monoclinic ZrO2 (P21/c), Cl on O's site next to interstitial O, charge -2, spin 1/2, on the O site with 3 Zr at a mean 2.09 Å, about C1 symmetry, nucleus: Zr with 7 O at 2.06 to 2.28 Å, 3.15 Å from the atom with the most spin | HSE06 (remark: hardly checked against measurements for such a metal; much of the isotropic part may be the PAW potential's error; the isotropic part is numerically unsure by about 3 MHz; the orbital term is left out, and may be large; the isotropic part lacks core polarization) | isotropic ⁹¹Zr hyperfine coupling a: 29.3 MHz